[mBEEF] Ta4ZnC2P in P-6m2, hexagonal, point defect In(Zn), 1 in 4: density of states N(E) averaged over approximately EF ± 0.4 eV = 0.323 states/eV per atom
[HSE06 hybrid DFT] Y6As5S in C2/m, monoclinic: density of states N(E) averaged over approximately EF ± 0.4 eV = 0.148 states/eV per atom